compound  space group  case  functional  remark  result
MgZn2S2Se  P3m1, No. 156  neutral vacancy on the Zn sublattice (V_{Zn}) (site 2 of 4), 48-atom cell  AM05  -  calculated maximum bandgap in the neighbourhood of the Fermi energy 1.851 eV; calculated gap between the highest occupied and lowest unoccupied levels 0.000 eV
Pd3AuCu4Sn4  I4mm  -  DFT-LDA  doubtful: it includes the strain energy of another functional's geometry  alloy formation enthalpy from the P4/nmm parent compounds PdCuSn and AuCuSn 4.578 meV atom⁻¹
HfTa3Pt4Si4  Pm  -  HSE  -  calculated energy gap 0.00 eV
W2MoS5Te  P3m1  -  HSE06+D3(BJ)  -  calculated maximum bandgap in the neighbourhood of the Fermi energy 0.683 eV; calculated gap between the highest occupied and lowest unoccupied levels 0.683 eV
gallium orthotantalate  C2/m, No. 12  (110) surface plane, 10.8 Å film  GGA-PBEsol  -  electron affinity (EA) 3.36 eV
Mn2Rh3Ge (manganese rhodium germanide)  Cmmm, No. 65  (010) surface plane, 6.4 Å film  HSE  -  calculated energy gap 0.00 eV
BeZn3S2Se2  R3m  -  GGA-PBEsol  -  lowest Γ-point phonon frequency excluding acoustic modes (imaginary reported as negative) 48.59 cm-1
YbMn2Ge2 (ytterbium manganese germanide)  I4/mmm, No. 139  (100) surface plane, 3.9 Å film  HSE  -  calculated energy gap 0.00 eV